DFT results

r2SCAN+rVV10 gives Ba2InTe4 [P-1] an average Bader volume of Ba of 29.2 Å³, an average Bader volume of In of 23.2 Å³ and an average Bader volume of Te of 46.7 Å³.